Computed values

We ran DFT (LDA) on PtCuSn2 (010) (Pnnm) (7.0 Å slab) and found that its density of states within about 0.2 eV of the Fermi level is 0.514 states/eV per atom.

We ran rSCAN on the (0001) surface of hcp Mg (P63/mmc) (15.4 Å film) (remark: doubtful: the k-mesh, or the interpolation on it, may be too coarse) and found that its density of states within about 0.2 eV of the Fermi level is 0.416 states/eV per atom.

We ran DFT-PBEsol on a slab cut parallel to the (11-20) plane of LaGa2 (film thickness ~8 Å) and found that its calculated band gap is 0.00 eV.

When a freestanding sheet of MnC2O6 (P21/c) (2 monolayers) is calculated with PBE+D3(BJ), the ionization potential is 8.43 eV.

We ran DFT-r2SCAN on a neutral In vacancy (site 3 of 3) in In3AlN4 (P3m1) (32-atom cell) and found that its net spin moment of the cell is 3 μB and its largest spin moment on one atom is 0.657 μB.

When Ni2Cu3 (100) (C2/m) (7.2 Å slab) is calculated with DFT (LDA) (remark: doubtful), the work function is 4.85 eV.

When a (110)-oriented surface of nickel disilicide (NiSi2) (Fm-3m) (9.6 Å slab) is calculated with DFT (LDA) (remark: doubtful: it includes the strain energy of another functional's geometry), the surface energy is 1.57 J/m2.

When a neutral C vacancy defect (Vac_{C}) (site 4 of 5) in Al4HfZrC5 (R3m) (33-atom simulation cell) is calculated with DFT-PBE, the mean outward shift of the defect site's first shell of neighbours is 0.096 Å and the largest shift of a host atom is 0.457 Å.

When CdHgZn2S4 (010) (Cm) (3.9 Å slab) is calculated with DFT-PBEsol, the electron affinity is 3.77 eV.

When Li4TaNb3O12 (R3) is calculated with DFT-PBEsol (remark: doubtful), the electron effective mass is 1.28 m_e.

When Al3Ag (Pm-3m) is calculated with EAM (force field), the volume is 16.7 Å³/atom.

When the (100) surface of Hf5C2N3 (R-3m) (8.4 Å film) is calculated with DFT-PBE, the surface energy is 3.39 J/m2.